1. monoclinic La3AsO3 in C2/m, at 600 K: r²SCAN κL 1.5 W/mK, monoisotopic lattice thermal conductivity 1.5 W/mK, lattice thermal conductivity at a crystallite size of 100 nm 1.3 W/mK, lattice component of thermal diffusivity 0.77 mm²/s, volumetric heat capacity at constant volume 1.90 MJ/(m³ K), heat-capacity-weighted anharmonic phonon linewidth as a percentage of frequency 6.6
2. Ba4PdTi2O10 in Cmce, at 300 K: r²SCAN κL 1.9 W/mK, monoisotopic lattice thermal conductivity 1.9 W/mK, lattice thermal conductivity at a crystallite size of 100 nm 1.6 W/mK, lattice component of thermal diffusivity 0.82 mm²/s, volumetric heat capacity at constant volume 2.26 MJ/(m³ K), heat-capacity-weighted anharmonic phonon linewidth as a percentage of frequency 2.9
3. double perovskite NbScBa2O6 in Fm-3m, at 600 K: r²SCAN κL 3.6 W/mK, monoisotopic lattice thermal conductivity 3.6 W/mK, lattice thermal conductivity at a crystallite size of 100 nm 3.0 W/mK, lattice component of thermal diffusivity 1.3 mm²/s, volumetric heat capacity at constant volume 2.80 MJ/(m³ K), heat-capacity-weighted anharmonic phonon linewidth as a percentage of frequency 5.1
4. rhombohedral Zr3ScF15 in R-3c, at 300 K: r²SCAN κL 3.2 W/mK, monoisotopic lattice thermal conductivity 3.2 W/mK, lattice thermal conductivity at a crystallite size of 100 nm 2.9 W/mK, lattice component of thermal diffusivity 1.2 mm²/s, volumetric heat capacity at constant volume 2.79 MJ/(m³ K), heat-capacity-weighted anharmonic phonon linewidth as a percentage of frequency 3.1
5. tetragonal ZnRb2GeSe4 in I-42m, at 300 K: r2SCAN+rVV10 κL 1.9 W/mK, monoisotopic lattice thermal conductivity 1.9 W/mK, lattice thermal conductivity at a crystallite size of 100 nm 1.5 W/mK, lattice component of thermal diffusivity 1.3 mm²/s, volumetric heat capacity at constant volume 1.44 MJ/(m³ K), heat-capacity-weighted anharmonic phonon linewidth as a percentage of frequency 2.2
6. La2NiPtO6 in P21/c, at 300 K: r2SCAN+U lattice thermal conductivity along the a axis 5.0 W/mK, lattice thermal conductivity along the b axis 4.1 W/mK, LTC along the c-axis 5.0 W/mK
7. calcio-olivine (dicalcium silicate), at 600 K: r²SCAN lattice thermal conductivity along the a axis 2.8 W/mK, lattice thermal conductivity along the b axis 4.2 W/mK, LTC along the c-axis 4.6 W/mK
8. monoclinic MnCoSeO6 in C2/c, at 600 K: r2SCAN+U lattice thermal conductivity along the a axis 9.7 W/mK, lattice thermal conductivity along the b axis 11 W/mK, LTC along the c-axis 5.3 W/mK
9. trigonal InSiSe3 in P-31m, at 600 K: r2SCAN+rVV10 κL 1.7 W/mK, monoisotopic lattice thermal conductivity 1.7 W/mK, lattice thermal conductivity at a crystallite size of 100 nm 1.2 W/mK, lattice component of thermal diffusivity 1.0 mm²/s, volumetric heat capacity at constant volume 1.62 MJ/(m³ K), heat-capacity-weighted anharmonic phonon linewidth as a percentage of frequency 3.9
10. trigonal Ca3Te2S in P-3m1, at 600 K: r2SCAN+rVV10 κL 2.2 W/mK, monoisotopic lattice thermal conductivity 2.2 W/mK, lattice thermal conductivity at a crystallite size of 100 nm 1.7 W/mK, lattice component of thermal diffusivity 1.5 mm²/s, volumetric heat capacity at constant volume 1.43 MJ/(m³ K), heat-capacity-weighted anharmonic phonon linewidth as a percentage of frequency 3.6
11. monoclinic In2HgCu2S5 in Cm, at 300 K: r²SCAN κL 1.5 W/mK, monoisotopic lattice thermal conductivity 1.5 W/mK, lattice thermal conductivity at a crystallite size of 100 nm 1.1 W/mK, lattice component of thermal diffusivity 0.87 mm²/s, volumetric heat capacity at constant volume 1.73 MJ/(m³ K), heat-capacity-weighted anharmonic phonon linewidth as a percentage of frequency 3.5
12. β-cadmium uranate, at 600 K: r²SCAN κL 4.5 W/mK, monoisotopic lattice thermal conductivity 4.5 W/mK, lattice thermal conductivity at a crystallite size of 100 nm 3.7 W/mK, lattice component of thermal diffusivity 1.6 mm²/s, volumetric heat capacity at constant volume 2.75 MJ/(m³ K), heat-capacity-weighted anharmonic phonon linewidth as a percentage of frequency 6.2
13. monoclinic IrBa6P2Br3 in C2/m, at 300 K: r2SCAN+rVV10 lattice thermal conductivity along the a axis 1.7 W/mK, lattice thermal conductivity along the b axis 1.5 W/mK, LTC along the c-axis 1.1 W/mK
14. tetragonal Al2CTe in I-42d, at 600 K: r²SCAN lattice thermal conductivity along the a axis 9.1 W/mK, lattice thermal conductivity along the b axis 9.1 W/mK, LTC along the c-axis 10 W/mK
15. cubic Mg3SbN in Pm-3m, at 600 K: r²SCAN κL 4.2 W/mK, monoisotopic lattice thermal conductivity 4.2 W/mK, lattice thermal conductivity at a crystallite size of 100 nm 3.4 W/mK, lattice component of thermal diffusivity 1.7 mm²/s, volumetric heat capacity at constant volume 2.43 MJ/(m³ K), heat-capacity-weighted anharmonic phonon linewidth as a percentage of frequency 3.6
16. gamma-manganese dioxide in C2/m, at 300 K: r2SCAN+U κL 59 W/mK, monoisotopic lattice thermal conductivity 59 W/mK, lattice thermal conductivity at a crystallite size of 100 nm 29 W/mK, lattice component of thermal diffusivity 20 mm²/s, volumetric heat capacity at constant volume 2.93 MJ/(m³ K), heat-capacity-weighted anharmonic phonon linewidth as a percentage of frequency 0.49; vs measured: MnO2 (phase not stated): thermal conductivity = 7.234 W/(m K) (298 K)
17. rhombohedral barium titanate, at 600 K: r²SCAN lattice thermal conductivity along the a axis 3.8 W/mK, lattice thermal conductivity along the b axis 3.8 W/mK, LTC along the c-axis 3.6 W/mK
18. tetragonal ordered Mg0.5Zn0.5O in I-42d, at 600 K: r²SCAN lattice thermal conductivity along the a axis 13 W/mK, lattice thermal conductivity along the b axis 13 W/mK, LTC along the c-axis 14 W/mK
19. cubic ordered Hg0.125Cd0.875Te in F-43m, at 300 K: r2SCAN+rVV10 κL 1.8 W/mK, monoisotopic lattice thermal conductivity 1.8 W/mK, lattice thermal conductivity at a crystallite size of 100 nm 1.2 W/mK, lattice component of thermal diffusivity 1.5 mm²/s, volumetric heat capacity at constant volume 1.17 MJ/(m³ K), heat-capacity-weighted anharmonic phonon linewidth as a percentage of frequency 3.4
20. monoclinic MoCaSbO6 in C2/c, at 600 K: r2SCAN+U lattice thermal conductivity along the a axis 2.3 W/mK, lattice thermal conductivity along the b axis 2.2 W/mK, LTC along the c-axis 1.3 W/mK
21. monoclinic MnMgY2O6 in P21/c, at 300 K: r2SCAN+U lattice thermal conductivity along the a axis 7.1 W/mK, lattice thermal conductivity along the b axis 7.0 W/mK, LTC along the c-axis 7.2 W/mK
22. trigonal AlPdLiF6 in P-31c, at 300 K: r²SCAN κL 6.4 W/mK, monoisotopic lattice thermal conductivity 6.4 W/mK, lattice thermal conductivity at a crystallite size of 100 nm 4.5 W/mK, lattice component of thermal diffusivity 2.1 mm²/s, volumetric heat capacity at constant volume 3.04 MJ/(m³ K), heat-capacity-weighted anharmonic phonon linewidth as a percentage of frequency 3.0
23. calcite-type gallium borate in R-3c, at 300 K: r²SCAN lattice thermal conductivity along the a axis 17 W/mK, lattice thermal conductivity along the b axis 17 W/mK, LTC along the c-axis 18 W/mK
24. Gd5Ru2O12 in C2/m, at 600 K: r²SCAN lattice thermal conductivity along the a axis 4.4 W/mK, lattice thermal conductivity along the b axis 5.8 W/mK, LTC along the c-axis 3.9 W/mK
25. Sc3GaO6 in Cmc21, at 600 K: r²SCAN lattice thermal conductivity along the a axis 2.8 W/mK, lattice thermal conductivity along the b axis 2.1 W/mK, LTC along the c-axis 3.1 W/mK
26. pekovite (SrSi2B2O8), at 600 K: r²SCAN lattice thermal conductivity along the a axis 3.0 W/mK, lattice thermal conductivity along the b axis 3.6 W/mK, LTC along the c-axis 3.1 W/mK
27. defect chalcopyrite Al2HgTe4, at 300 K: r2SCAN+rVV10 lattice thermal conductivity along the a axis 1.9 W/mK, lattice thermal conductivity along the b axis 1.9 W/mK, LTC along the c-axis 1.8 W/mK
28. orthorhombic RbPSeS2 in Immm, at 300 K: r2SCAN+rVV10 lattice thermal conductivity along the a axis 1.1 W/mK, lattice thermal conductivity along the b axis 0.40 W/mK, LTC along the c-axis 0.61 W/mK
29. cubic PdTl2Cl6 in Fm-3m, at 300 K: r2SCAN+rVV10 κL 0.51 W/mK, monoisotopic lattice thermal conductivity 0.52 W/mK, lattice thermal conductivity at a crystallite size of 100 nm 0.42 W/mK, lattice component of thermal diffusivity 0.33 mm²/s, volumetric heat capacity at constant volume 1.56 MJ/(m³ K), heat-capacity-weighted anharmonic phonon linewidth as a percentage of frequency 5.6
30. θ-copper dialuminide, at 600 K: r²SCAN (remark: metallic, and in good metals electrons carry most of the heat; by r2SCAN, their part is 130 W/(m K) at 300 K; the lattice part leaves out scattering by electrons, so may be too high) lattice thermal conductivity along the a axis 2.6 W/mK, lattice thermal conductivity along the b axis 2.6 W/mK, LTC along the c-axis 3.1 W/mK
31. monoclinic SrPdP2O8 in C2/c, at 300 K: r²SCAN lattice thermal conductivity along the a axis 2.3 W/mK, lattice thermal conductivity along the b axis 4.3 W/mK, LTC along the c-axis 2.6 W/mK
32. Ga2SeS2 in Cc, at 300 K: r²SCAN κL 6.6 W/mK, monoisotopic lattice thermal conductivity 6.7 W/mK, lattice thermal conductivity at a crystallite size of 100 nm 3.3 W/mK, lattice component of thermal diffusivity 4.1 mm²/s, volumetric heat capacity at constant volume 1.61 MJ/(m³ K), heat-capacity-weighted anharmonic phonon linewidth as a percentage of frequency 1.1